First-principles data

PBEsol on HSE06 geometries run on silicon, (Hᵢ + Au_Si) complex, charge -1, spin 1/2, about C1 symmetry, nucleus: Au with 1 H at 1.62 Å and 4 Si at 2.39 to 2.45 Å, part of the defect, 2.45 Å from the atom with the most spin finished: spin-up minus spin-down electron count in the atom's Voronoi cell = 0.136 electrons
r2SCAN on HSE06 geometries run on 4H-silicon carbide, (Cᵢ + Cᵢ) complex, 4H polytype, charge +1, spin 1/2, about Cs symmetry, nucleus: C with 2 C at 1.32 to 1.43 Å and 2 Si at 1.81 to 2.06 Å, part of the defect, 1.32 Å from the atom with the most spin finished: spin-up minus spin-down electron count in the atom's Voronoi cell = 0.112 electrons